RPBE predicts that diffusion of the pair of substitutional S and a vacancy on Al sites along the Σ5 (310)[001] symmetric tilt grain boundary in CsCl-type NiAl (remark: not checked against measurements; the defect's lowest form includes an antisite, and might come apart) has an energy of the defect at the boundary minus that of the same defect in bulk NiAl of -1.60 eV.